Q: What does r²SCAN+rVV10 give for monoclinic Tl3SbBr6 in No. 14?
A: The n(Tl 6s) per atom summed over filled states is 1.9, the occupied Tl 6s band center relative to the valence band maximum is -4.20 eV, the n(Tl 6p) per atom summed over filled states is 0.8, the n(Sb 5s) per atom summed over filled states is 2.0, the occupied Sb 5s band center relative to the valence band maximum is -8.07 eV and the n(Sb 5p) per atom summed over filled states is 2.1.

Q: What does r2SCAN give for ScMg4Zn5 in P4/mmm?
A: The shear modulus μ is 30.4 GPa, the Young's modulus is 78.2 GPa, the negative ratio of transverse to axial strain is 0.29, the mass per unit volume is 4.44 g cm⁻³, the B is 61.3 GPa and the elastic anisotropy (universal index) is 4.0.

Q: What does r²SCAN+rVV10 give for C5H5CoN7O2 in P21/c?
A: The hole effective mass along a direction 17° from [101] is 16 m_0, the mh* (∥ b) is 19 m_0 and the hole effective mass along a direction 18° from [10−1] is 44 m_0.

Q: What does r²SCAN+U give for K3WF7 in Cm?
A: The calculated direct band gap is 3.97 eV and the calculated Eg^SOC is 3.82 eV.

Task: estimate the r2SCAN result for Ca2ScPt7Si3 in I-4m2.
Answer: ρλ product along the least favorable axis 112 ×10⁻¹⁶ Ω m²

Task: estimate the r2SCAN result for tetragonal ZnGaAlSe4 in No. 82.
Answer: electron band mass 0.20 m_0

Q: What does r2SCAN give for orthorhombic W6B4C in No. 55?
A: The DOS at the Fermi level is 0.29 per eV per atom.

Q: What does HSE06 give for monoclinic KNa2SnF8 in No. 10?
A: The maximum absolute local magnetic moment on F (atomic-sphere integration) is 0.48 μB.

Task: estimate the r²SCAN+rVV10 result for triclinic C28H26CuN4O10 in No. 2.
Answer: electron m* at 3° relative to [110] 36 m_0

Task: estimate the r²SCAN+rVV10 result for monoclinic Na2YPaTe4 in No. 10.
Answer: electric field gradient Vzz at Y -0.50 ×10²¹ V/m² and Y-site field-gradient asymmetry parameter 0.58

Task: estimate the r2SCAN result for monoclinic La4Ga2Sn5 in No. 10 (remark: metallic, and in good metals electrons carry most of the heat).
Answer: B/G ratio 1.49, longitudinal sound velocity 4.12 km s⁻¹, transverse wave speed cT 2.45 km s⁻¹, mean sound speed 2.71 km s⁻¹, θ_Debye 264 K and minimal lattice thermal conductivity (k_min) 0.54 W/(m·K)

Task: estimate the r2SCAN result for monoclinic Ba3PtGa2 in No. 15.
Answer: n(Ga 4p) per atom summed over filled states 2.9 and normalized first moment of the occupied Ga 4p projected density of states about EF -1.73 eV

Q: What does r²SCAN+rVV10 give for CsVAt3 in P63/mmc?
A: The shortest V–At distance is 2.94 Å and the shortest Cs–At distance is 4.15 Å.

Q: What does HSE06 give for monoclinic NaY2OsO6 in No. 14?
A: The calculated band-gap energy is 2.74 eV.

Q: What does r2SCAN give for tetragonal Pt6AuZn in No. 123?
A: The Im ε_inter at ħω = 0.5 eV is 118, the Im ε_inter at ħω = 0.75 eV is 89, the Im ε_inter at ħω = 1 eV is 45, the Im ε_inter at ħω = 1.25 eV is 31, the Im ε_inter at ħω = 1.5 eV is 30 and the Im ε_inter at ħω = 2 eV is 20.

Q: What does r2SCAN give for monoclinic Hf2Te in No. 12?
A: The ΔHf is -0.56 eV atom⁻¹.

Task: estimate the r2SCAN result for tetragonal SrAu6Sn2 in No. 123.
Answer: optical absorption per unit volume of a small spherical particle in water between 400 and 700 nm 16 μm²/μm³ and optical absorption per unit volume of a small spherical particle in water between 700 and 1350 nm 5.2 μm²/μm³

Q: What does r2SCAN give for Tb3Ir2Ge3 in Cmcm?
A: The free-carrier plasma frequency is 2.99 eV, the root-mean-square Fermi velocity is 4.30 ×10⁵ m/s, the electrical resistivity times electron MFP is 25.4 ×10⁻¹⁶ Ω m², the ħω_p,min is 2.37 eV, the ωp,max is 3.95 eV and the ρλ product along the best axis is 16.8 ×10⁻¹⁶ Ω m².

Q: What does r2SCAN give for MnCu3 in Pmmn?
A: The shear modulus μ is 52.1 GPa, the Young's modulus is 139 GPa, the negative ratio of transverse to axial strain is 0.33, the mass per unit volume is 8.33 g cm⁻³, the B is 138 GPa and the elastic anisotropy (universal index) is 0.56.

Task: estimate the r2SCAN result for orthorhombic Sr2AgRhO5 in No. 63.
Answer: magnetic moment per atom 0.00 μ_B/atom

Q: What does r²SCAN+SOC give for tetragonal Cs2RbMg2Br7 in No. 139?
A: The magnitude of the valence-band spin splitting is 0.00 meV, the spin-splitting parameter α of the valence band is 0.00 eV Å, the conduction-electron spin splitting is 0.00 meV and the spin-splitting coefficient αCB is 0.00 eV Å.

Task: estimate the r²SCAN+rVV10 result for orthorhombic CsV2S3 in No. 63.
Answer: magnetic moment per atom 0.00 μ_B/atom

Q: What does r2SCAN give for tetragonal LaZn6Ga2 in No. 123?
A: The atomic volume is 17.1 Å3/atom.

Q: What does r2SCAN give for Ca3Cm2Sb3O14 in P-1?
A: The ΔHf is -2.59 eV atom⁻¹.